First-principles data

With DFT-PBEsol, we obtain for the (100) surface of CaCO [I4mm] (9.0 Å film) an average distance from each atom to its closest neighbor of 1.645 Å, a geometric slab thickness excluding atomic radii of 7.543 Å and a minimum interatomic distance of 1.231 Å. With DFT-PBE, we obtain for the perovskite barium zirconium sulfide(001) surface [No. 62] (10.5 Å film) (remark: doubtful: a label or description may not fit the structure that was computed) an average distance from each atom to its closest neighbor of 2.612 Å, a geometric slab thickness excluding atomic radii of 9.796 Å and a minimum interatomic distance of 2.350 Å. Calculations on the trigonal AlAs₃In₂(112̄0) surface [No. 156] (8.5 Å film) with DFT-PBE yield an average distance from each atom to its closest neighbor of 2.560 Å, a geometric slab thickness excluding atomic radii of 7.188 Å and a minimum interatomic distance of 2.457 Å. Calculations on a (0001) film of Ru2Ir (about 13 Å thick ({111} on the underlying cubic axes), with Ag for the outermost Ru) with DFT-PBEsol yield an average distance from each atom to its closest neighbor of 2.661 Å, a z_max − z_min of the atomic positions of 11.36 Å and a nearest-neighbour distance from a substitution site to the rest of the slab of 2.890 Å.